First-principles data

orthorhombic strontium hafnate(010) surface (Pnma, orthorhombic) (terminated by SrO over O, from the bulk band edges) was studied in DFT (r2SCAN), where its VBM depth below vacuum equals 4.4 eV.
Within r2SCAN+rVV10, MgCdTe2(010) surface (Pmn21, orthorhombic) (terminated by CdTe over CdTe, from the bulk band edges) is found to have a VBM depth below vacuum of 5.8 eV.
A (110)-oriented surface of zinkosite (zinc sulfate) (terminated by O over O and O, from the bulk band edges) was studied in DFT (r2SCAN), where its VBM depth below vacuum equals 8.0 eV.
Within r2SCAN+rVV10, GeVTe6(20-1) surface (C2/m, monoclinic) (terminated by Te over Te and Te, from the bulk band edges) is found to have a VBM depth below vacuum of 4.8 eV.
Within hybrid DFT (HSE06), Ba2CaMoO6(110) surface (Fm-3m, cubic) (terminated by 2 O over Ba2CaMoO2, from the bulk band edges) is found to have a VBM depth below vacuum of 6.3 eV.
Rb2UO2Cl4·2H2O(010) surface (P-1, triclinic) (terminated by Cl over H, from the bulk band edges) was studied in DFT (r2SCAN), where its VBM depth below vacuum equals 7.3 eV.
Within DFT (r2SCAN), cristobalite-like boron phosphate(100) surface (terminated by a half layer of O over O, from the bulk band edges) is found to have a VBM depth below vacuum of 10.8 eV.
A (10-1)-oriented surface of wollastonite (calcium metasilicate) (P-1, triclinic) (terminated by O (out of Ca2O) over 2 Ca (out of Ca2O) and O, from the bulk band edges) was studied in hybrid DFT (HSE06), where its VBM depth below vacuum equals 6.8 eV.
The (10-1) surface of BaCrSeO6 (C2) (ending in O over BaCrSeO3, from the bulk band edges) was studied in hybrid DFT (HSE06), where its VBM depth below vacuum equals 6.7 eV.
Within hybrid DFT (HSE06), CsSbClF3(112) surface (I-42m, tetragonal) (terminated by a half layer of Cl over 2 Cs, from the bulk band edges) is found to have a VBM depth below vacuum of 6.5 eV.
Ge8Se7S(1-12) surface (P-1, triclinic) (terminated by 4 Se over Se3S, from the bulk band edges) was studied in r2SCAN+rVV10, where its VBM depth below vacuum equals 5.3 eV.
A (011)-oriented surface of stibivanite-2O (VSb2O5) (terminated by O over Sb, O and VO, from the bulk band edges) was studied in hybrid DFT (HSE06), where its VBM depth below vacuum equals 6.4 eV.
Zn2GaO2N(100) surface (Cmc21, orthorhombic) (terminated by ZnO over GaN, from the bulk band edges) was studied in DFT (r2SCAN), where its VBM depth below vacuum equals 5.8 eV.
BaSr2MgSi2O8(11-20) surface (P-3m1, trigonal) (terminated by 2 O over BaSr2MgSi2O4, from the bulk band edges) was studied in DFT (r2SCAN), where its VBM depth below vacuum equals 6.4 eV.
Within hybrid DFT (HSE06), AgInSiSe4(110) surface (I-4, tetragonal) (terminated by a half layer of Se over Se and AgSi, from the bulk band edges) is found to have a VBM depth below vacuum of 7.1 eV.
Within hybrid DFT (HSE06), MgSn2O3(001) surface (Pnma, orthorhombic) (terminated by Sn over O, from the bulk band edges) is found to have a VBM depth below vacuum of 4.8 eV.